Computed values

Ag₂HgGeTeSe₃ (Cm), Cu in an interstitial position (Cuᵢ) by a hydrogen-like model (on r²SCAN+rVV10's band mass) (remark: a hydrogen-like estimate) → donor level below the CBM 0.01 eV, depth of the defect's deepest level from the nearer band edge 0.01 eV
FeSi8As7S8 (P1) by r²SCAN+rVV10 (remark: the magnetic order is undecided) → site magnetic moment (max.) 2.79 μ_B, volume magnetization μ_0M 0.07 T, energetic preference for ferromagnetism over the lowest-lying alternative ordering -8 meV per magnetic atom
Rb₃OCl (Pnma) by r²SCAN+rVV10 → bulk modulus B_0 20 GPa
Mn₂Al₃Si₂(0 0 1) slab (Cm) by r²SCAN (remark: on the first side of (001), next to Al and Mn) → E_a(N₂* dissociation, r2SCAN) 1.04 eV
V₁₂Al₃C₈ (P6₃/mcm), Fe in an interstitial position (Feᵢ) by r²SCAN → excess volume of the cell with one added Fe atom over the pristine cell 11.9 Å^3, total magnetic moment of the cell with one extra Fe atom relative to the pristine cell 2.83 μ_B
stannite Cu₂ZnSnS₄(0 0 1) slab by RPBE (remark: relaxed again to a volume 8% larger than its try's) → OH adsorption energy using the revised PBE functional of Hammer, Hansen and Nørskov 1.36 eV, OOH adsorption energy using the revised PBE functional of Hammer, Hansen and Nørskov 4.38 eV, ΔE_OH* − ΔE_OOH* calculated with RPBE -3.017 eV
Ca₂RuZn₃ (R-3m) by r²SCAN → total magnetic moment per atom 0.00 μB/atom
Sc₂HfN(1 0 3) slab (Immm) by r²SCAN+rVV10 → workfunction 3.25 eV
Ti₆O (P-31m) by r²SCAN → ρ 4.72 g/cm³, energy of cohesion 5.28 eV atom⁻¹, DOS at the Fermi level 0.625 per eV per atom
Zr2InN (P63/mmc), (0001) surface by RPBE → ΔE_ads of undissociated N₂ at the RPBE level -1.98 eV
ordered Ba₀.₅Sr₀.₅O (R-3m), Br in an interstitial position (Brᵢ) by the study of a defect (r²SCAN, against HSE06's band edges) → defect formation energy at mid-gap under the most favorable growth conditions 5.09 eV
Ag2CdSiSe3S (Cm), Sc on Si's site by the study of a defect (r²SCAN+rVV10, against HSE06's band edges) → defect formation energy at mid-gap under the most favorable growth conditions 1.16 eV, formation energy of the defect on its preferred site (Fermi level at midgap, most favourable chemical potentials) 1.16 eV
CaGeN2 (I-42d) by HSE → computed minimum direct energy gap 4.06 eV
Hg₇Cd₄ (P-6m2) by r²SCAN → E_f 0.01 eV atom⁻¹
Zr₃In₂Al (P4/mmm) by r²SCAN+rVV10 → average volume per atom 20.8 Å³ per atom
ordered In₀.₀₆₂₅Ga₀.₉₃₇₅N (Im-3m) by r²SCANh → computed electronic band gap E_g with SOC included 1.72 eV, ρ 7.57 g/cm³, ΔE vs. competing phases 480 meV per atom
ordered W₀.₅Mo₀.₅Si₂ (P4/mmm) by r²SCAN → average volume per atom 13.4 Å³ per atom
TaIr8As23 (Pm) by r²SCAN → total magnetic moment per atom 0.00 μB/atom
Pb23HgO24 (Amm2) by r²SCAN+rVV10 → E_f -1.22 eV atom⁻¹
Bi₃AlO₆ (Cmc2₁) by HSE06 with spin-orbit coupling where it matters, over all directions → m_e* 1.30 mₑ
Y5Au2Si2 (Cmce) by r²SCAN → total magnetic moment per atom 0.00 μB/atom
ordered Ag₂Te₀.₅S₂.₅ (P1) by HSE → computed minimum direct energy gap 0.66 eV
ordered Ga₀.₈₇₅Al₀.₁₂₅As (F-43m) by HSE06 with spin-orbit coupling where it matters, averaged at 300 K, over all directions → average hole effective mass (HSE06) 0.41 mₑ
Y₃MgZn₄(01-18) slab (R-3m) by RPBE → RPBE adsorption energy of H -0.60 eV, OH adsorption energy using the revised PBE functional of Hammer, Hansen and Nørskov -1.97 eV, RPBE adsorption energy difference ΔE_H − ΔE_OH 1.37 eV
Ir₂GaGe₂(01-12) slab (P-3m1) by r²SCAN → workfunction 4.83 eV
orthorhombic perovskite CaZrO₃ by HSE → computed E_gap 5.66 eV
V3BO6 (Pnma) by r²SCAN+U → E_f -2.58 eV atom⁻¹
Fe4As5O13 (P-1) by r²SCAN+U → modulus of rigidity (G) 30 GPa, elastic modulus (E) 75 GPa
LiMnHfSe₄ (Imma) by r²SCAN → modulus of rigidity (G) 19 GPa, elastic modulus (E) 51 GPa
ordered Sn₀.₅Ge₀.₅O₂ (P2₁/c) by HSE → total magnetic moment per atom 0.00 μB/atom
BaUO4 (Pbcm) by r²SCAN → computed E_gap 2.37 eV
Rh2Ge (Pnma), (013) surface by r²SCAN → E_surf 1.78 J/m^2